Calculated properties

At the r2SCAN meta-GGA level, the (211) surface of AgAl8 (space group I4/mmm) shows a work function of 4.18 eV. According to r2SCAN meta-GGA, eta2-CuAl (space group No. 12) has a spin polarisation of the current, negative for the minority spin of 0.00 %, a lowest plasma frequency of any direction of 5.78 eV, a highest plasma frequency of any direction of 7.15 eV, a resistivity times mean free path of 12.4 10⁻¹⁶ Ω m², a resistivity times mean free path, along the best axis of 11.0 10⁻¹⁶ Ω m² and a resistivity times mean free path, along the worst axis of 16.2 10⁻¹⁶ Ω m². According to r2SCAN+U, Ni16Sn15MoO48 (space group P1) has a theoretical band gap of 1.71 eV. At the the study of adsorption in HSE06+D4 (starting from r2SCAN's structures) level, the (114) facet of Ca$_{2}$Pd$_{2}$Pt$_{2}$P$_{3}$ (space group No. 119) shows an adsorption energy of OH by HSE06+D4 of -0.49 eV, an adsorption energy of O by HSE06+D4 of -0.25 eV and an adsorption energy of O less that of OH by HSE06+D4 of 0.24 eV.